With DD-PBE0 on HSE06 geometries, we obtain for a copper-on-hafnium substitution in baddeleyite-type HfO2 (charge +1, spin 1, about C1 symmetry, nucleus: Hf with 7 O at 2.06 to 2.17 Å, 4.44 Å from the atom with the most spin) (remark: hardly checked against measurements for such a metal; a lower, rearranged state exists; the ground state is unsure; the isotropic part lacks core polarization) an isotropic ¹⁷⁷Hf hyperfine coupling a of -11.6 MHz and an axial ¹⁷⁷Hf hyperfine coupling b (A∥ = a + 2b) of 0.33 MHz.